the gas-phase dissociative ionization e⁻ + PtCp(OH) → PtCp⁺ + OH + 2 e⁻ / CCSD(T)//ωB97X-D3(BJ) (remark: not checked against measurements; a ground state's spin is unsure) / thermodynamic threshold energy at 0 K: 10.93 eV
gas-phase ion-pair formation e⁻ + Zr(NCO)(NMe2)3 → Zr(NCO)(NMe2)2⁻ + NMe2⁺ (rearranged) + e⁻ / r2SCAN-D4//ωB97X-D3(BJ) (remark: not checked against measurements) / thermodynamic threshold energy at 0 K: 9.28 eV
the gas-phase dissociative ionization e⁻ + Zr(NMe2)(OH) → Zr(OH) + NMe2⁺ (rearranged) + 2 e⁻ / r2SCAN-D4//ωB97X-D3(BJ) (remark: not checked against measurements; a ground state's spin is unsure) / thermodynamic threshold energy at 0 K: 9.72 eV
gas-phase dissociative ionization e⁻ + NbCl5(NCMe) → NbCl4(NCMe)⁺ + Cl + 2 e⁻, NCMe: acetonitrile / B2GP-PLYP-D3(BJ)//ωB97X-D3(BJ) (remark: not checked against measurements) / thermodynamic threshold energy at 0 K: 9.91 eV
gas-phase dissociative ionization e⁻ + LaCp2Br → LaCpBr + Cp⁺ + 2 e⁻ / ωB97M-V//ωB97X-D3(BJ) (remark: not checked against measurements) / thermodynamic threshold energy at 0 K: 12.84 eV
gas-phase dissociative ionization e⁻ + MnCp(CO)(OH2) → MnCp(OH2)⁺ + CO + 2 e⁻ / B2GP-PLYP-D3(BJ)//ωB97X-D3(BJ) (remark: not checked against measurements; a ground state's spin is unsure; spin-contaminated) / thermodynamic threshold energy at 0 K: 5.68 eV
gas-phase electron-impact dissociative ionization AsCl$_2$(NiPr$_2$) + e⁻ → NiPr$_2$⁺ (rearranged) + AsCl$_2$ + 2e⁻ / PBE0-D3(BJ)//ωB97X-D3(BJ) (remark: not checked against measurements) / thermodynamic threshold energy at 0 K: 7.09 eV
the gas-phase dissociative ionization e⁻ + V(NtBu)H3 → VH3 + NtBu⁺ (rearranged) + 2 e⁻ / ωB97M-V//ωB97X-D3(BJ) (remark: not checked against measurements; unsure, as CCSD(T) disagrees; the double hybrid and the other functionals disagree) / thermodynamic threshold energy at 0 K: 9.86 eV
gas-phase ion-pair process e⁻ + V(NCO)$_4$ → V(NCO)$_3$⁺ + NCO⁻ + e⁻ / ωB97M-V//ωB97X-D3(BJ) (remark: not checked against measurements) / thermodynamic threshold energy at 0 K: 8.30 eV
gas-phase dissociative electron attachment e⁻ + Nb(O)H(OiPr)2 → NbO(OiPr)2⁻ + H / B2GP-PLYP-D3(BJ)//ωB97X-D3(BJ) (remark: not checked against measurements) / thermodynamic threshold energy at 0 K: 2.30 eV
gas-phase dissociative ionization e⁻ + NbO(OH)(OiPr)2 → NbO(OH)(OiPr)⁺ + OiPr + 2 e⁻ / r2SCAN-D4//ωB97X-D3(BJ) (remark: not checked against measurements) / thermodynamic threshold energy at 0 K: 11.72 eV
the gas-phase dissociative ionization e⁻ + Co(CO)(NO)(NCMe) → Co(CO)(NCMe)⁺ + NO + 2 e⁻, NCMe: acetonitrile / CCSD(T)//ωB97X-D3(BJ) (remark: not checked against measurements; a large triples correction) / thermodynamic threshold energy at 0 K: 7.63 eV